Computed values

crystal; space group; case; functional; remark; result
polar orthorhombic hafnium oxide; Pca2_1, #29; Si_i, using elemental reference phases for the atomic chemical potentials; r2SCAN with HSE06 band edges; "a lower state may be missing; an unsure finite-size correction; not checked against measurements"; "defect formation enthalpy with the Fermi energy at midgap 2.57 eV; defect charge state q (EF at midgap) 4 e"
α-cristobalite SiO2(101) terminated by 4.9 non-geminal single silanol groups per nm²; -; "reaction O-Hf(C5H5)(OH)2* + H2O → O-Hf(OH)3* + CpH (co-reactant's ligand exchange; following O-H* + HfCp(NMe2)3 → O-Hf(C5H5)(NMe2)2* + HNMe2 and then O-Hf(C5H5)(NMe2)2* + H2O → O-Hf(C5H5)(NMe2)(OH)* + HNMe2 and then O-Hf(C5H5)(NMe2)(OH)* + H2O → O-Hf(C5H5)(OH)2* + HNMe2; the grafted Hf is bonded to one O of the surface), 1.63 nm² surface cell"; transition-state theory on HSE06-D3(BJ)//r2SCAN+rVV10; "r2SCAN+rVV10 missed its lab check on barriers; a higher saddle may lie on the way"; "log10(k/s⁻¹) from the adsorbed state at 300 °C 1.9; log10(k/s⁻¹) from the adsorbed state at 400 °C 3.6"
pristine Ru(0001); -; C atom (bonded to H, 2 C and Hf, and to Ru of the surface) of intact adsorbed HfCp2Cl2, coverage = 0.99/nm2; PBEsol ΔSCF on r2SCAN+rVV10 geometries; "its lab check passed, but had no case like this; at best metastable, as a reacted form is lower"; binding energy of the C 1s photoemission line (zero at the Fermi level, calibrated using one measured line) 284.68 eV
single gas-phase pair of neutral Rb and Ru atoms; -; lowest-lying state found, unrestricted orbitals; scalar-relativistic Hartree-Fock; unlike r2SCAN's; "number of excess majority-spin electrons at a distance of 0.35 Å 3; number of excess majority-spin electrons at a distance of 2 Å 3"